DFT results

crystal & case & method & remark & result \\
\hline
Al(N(CH3)2)2(acac)* on Al–Rh-terminated RhAl(110) & acac: acetylacetonate & rev-vdW-DF2 & - & longest C-O bond length within the adsorbate 1.47 Å; longest Al-N bond length within the adsorbate 1.88 Å; longest C-N bond length within the adsorbate 1.48 Å \\
Ru(dmbd)(CO)3 adsorbed on Ru(0001) precovered with 7.5 H per nm² & 1.59 nm² cell, dmbd: 2,3-dimethylbutadiene & rev-vdW-DF2 & a ligand is bound by another atom than usual & longest C-O bond length within the adsorbate 1.24 Å \\
Ti(CH3CH(CH3)OH)(CH3CH(CH3)O)2N adsorbed on N/Ti-terminated TiN(100) & - & rev-vdW-DF2 & - & longest C-O bond length within the adsorbate 1.47 Å; Ti-N bond length within the adsorbate 1.75 Å \\
MoCp(CO)2(NO) adsorbed on Mo(110) precovered with 4.6 H per nm² & surface cell area 1.75 nm² & rev-vdW-DF2 & - & longest C-O bond length within the adsorbate 1.36 Å; Mo-N bond length within the adsorbate 2.00 Å; N-O bond length within the adsorbate 1.48 Å \\